At the r2SCAN+rVV10 level, the initially bare β-Si3N4(10-10) surface at an adsorbed Cl coverage of 13.6 nm⁻² (in-plane supercell area: 1.32 nm2) (remark: a rebuilt layer, which a real surface needn't reach; from a provisional projection) shows a mean ICOHP of the intact back bonds to N before the modification (surface Si bonded to 1 Cl of the added atoms) of -8.45 eV and a mean ICOHP of the intact back bonds to N after the modification (surface Si bonded to 1 Cl of the added atoms) of -8.04 eV. According to r2SCAN+rVV10, GaN(0001), with OH on three in four of the top Ga atoms and H2O on the rest, after replacing 1.0 OH per nm² by Cl (1.05 nm² cell) (remark: from a provisional projection; the polar slab has an unscreened field; the starting surface has a lower form) has a mean ICOHP of the intact back bonds to N before the modification (surface Ga bonded to 1 Cl of the added atoms) of -5.61 eV and a mean ICOHP of the intact back bonds to N after the modification (surface Ga bonded to 1 Cl of the added atoms) of -5.65 eV. According to r2SCAN+rVV10, initially clean AlN(10-10) with 9.7 adsorbed HCl molecules per nm² (in-plane supercell area: 0.93 nm2) (remark: a rebuilt layer, which a real surface needn't reach; from a provisional projection) has a mean ICOHP of the intact back bonds to N before the modification (surface Al bonded to 2 Cl of the added atoms) of -6.41 eV and a mean ICOHP of the intact back bonds to N after the modification (surface Al bonded to 2 Cl of the added atoms) of -5.03 eV. At the r2SCAN+rVV10 level, TiN(100) + 8.4 Br/nm² (adsorbed on the bare surface) (in-plane supercell area: 0.71 nm2) (remark: from a provisional projection) shows a mean ICOHP of the intact back bonds to N before the modification (surface Ti bonded to 1 Br of the added atoms) of -3.52 eV and a mean ICOHP of the intact back bonds to N after the modification (surface Ti bonded to 1 Br of the added atoms) of -3.06 eV.